| Crystal | Symmetry | Case | Functional | Remark | Energy of substitution [eV] |
|---|---|---|---|---|---|
| β-NaFeO2-type SnMgN2 | - | Nb-for-Sn substitution (Nb(Sn)), 1/8 substitution | DFT-HSE06 | doubtful: it includes the strain energy of another functional's geometry | -1.77 |
| chalcopyrite InAgS2 | - | Pb-for-In substitution (Pb(In)), 1/8 substitution | DFT-r2SCAN | - | 1.59 |
| Hf5BN4 | I4/m | O substituting for N, 1 in 12 | DFT-HSE06 | doubtful: it includes the strain energy of another functional's geometry | -1.14 |
| NbHf4S10 | C2/m | Sb-for-S substitution (Sb(S)) (site 3 of 5), 1/30 substitution | rVV10 | - | 2.61 |
| BiMgBaF | P4/nmm | Fe-for-Mg substitution (Fe(Mg)), 1/8 substitution | DFT-PBEsol | - | 2.30 |
| Mo2W3Ta2 | C2/m | Ti-for-Ta substitution (Ti(Ta)), 1/8 substitution | SevenNet-0 (machine-learned potential) | - | -0.14 |
| NpOS | P4/nmm | P-for-S substitution (P(S)), 1/8 substitution | DFT-PBEsol | - | 1.90 |
| chalcopyrite GaCuSe2 | - | Hf-for-Cu substitution (Hf(Cu)), 1/8 substitution | r2SCAN+rVV10 | - | 1.85 |
| 1T-VS2 | - | Br-for-S substitution (Br(S)), 1/18 substitution | PET-OMat-S (machine-learned potential) | doubtful: it includes the strain energy of another functional's geometry | -0.46 |
| benitoite-type BaSi4O9 | - | Ge-for-O substitution (Ge(O)) (2-fold site), 1/18 substitution | MACE-MPA-0+D3(BJ) (machine-learned potential) | doubtful | 8.91 |
| chalcopyrite CuBS2 | - | Pt-for-Cu substitution (Pt(Cu)), 1/8 substitution | DFT-r2SCAN | - | 1.70 |
| Mo2WS5Te | P3m1 | Se-for-Te substitution (Se(Te)), 1/7 substitution | DFT (LDA) | doubtful: it includes the strain energy of another functional's geometry | -1.07 |